Calculated properties

an MFM capacitor at V = 0 (film: Pca21 Hf$_{0.5}$Zr$_{0.5}$O$_2$ (001), both electrodes: TiN (111) with Ti termination) (8 cation planes thick, ordered alloy, rock-salt TiN strained to fit the film, abrupt single-domain model, polarization counted from cubic fluorite, with Zr in place of all the outermost cations at its top interface, polarized toward the top interface) was studied in PBEsol on r2SCAN+rVV10 geometries (remark: the same calculation in HSE06 missed its lab check; electrons in the film probably pin an interface's barrier), where its E$_C$ − E$_F$ at the interface that the polarisation points away from equals 0.70 eV, its electron Schottky barrier height with polarization pointing toward the interface equals 0.32 eV, its p-type SBH (polarization away from the interface) equals 3.33 eV and its hole Schottky barrier height with polarization pointing toward the interface equals 3.71 eV.